{"compound": "YTaO4", "space_group": "P21", "system": "-2% biaxial strain in the (001) plane", "method": "DFT-PBEsol", "longest center-to-vertex distance in the Ta coordination polyhedron [Å]": 2.107, "relative change in the (001) interplanar spacing [%]": 1.971}
{"compound": "TaNbN", "space_group": "Cm", "system": "-1.6% isotropic strain within the (001) plane", "method": "DFT-PBEsol", "longest center-to-vertex distance in the Ta coordination polyhedron [Å]": 2.136, "relative change in the (001) interplanar spacing [%]": 1.409}
{"compound": "Ta₂O₅ (ditantalum pentoxide)", "space_group": "Cmmm", "method": "DFT-PBEsol", "longest center-to-vertex distance in the Ta coordination polyhedron [Å]": 2.195}
{"compound": "TiTaSi4", "space_group": "Amm2", "system": "+0.5% uniaxial strain along [010]", "method": "DFT-PBEsol", "longest center-to-vertex distance in the Ta coordination polyhedron [Å]": 2.923, "⟨ε_⊥⟩ [%]": -0.165}